First-principles data

compound  case  theory  remark  core-level Ru 3d5/2 binding energy (from the Fermi level, calibrated to one measured line) [eV]  core-level Ru 3d5/2 binding-energy shift (relative to the substrate's own line) [eV]  initial-state part of the Ru 3d5/2 shift (relative to the substrate's own line) [eV]  final-state (screening) part of the Ru 3d5/2 shift (relative to the substrate's own line) [eV]
bare Ru(0001)  surface Ru atom (bonded to 9 Ru, and to 2 C of the adsorbate; 0.1 Å above the adsorbate-free surface's top heavy atom) beside reacted Ru(EtCp)2 (rearranged), coverage 0.99 per nm²  r2SCAN ΔSCF on r2SCAN+rVV10 geometries  its lab check passed, but had no case like this; other products may be lower  279.69  -0.30  -0.29  -0.01